DFT results

DFT-PBEsol run on ordered Mg₀.₁₂₅Zn₀.₈₇₅O (space group No. 8) finished: directionally averaged hole effective mass (harmonic mean) = 0.525 m0
DFT-r2SCAN run on FePdCo₂ (space group No. 139) finished: cell volume per atom = 12.3 Å³ per atom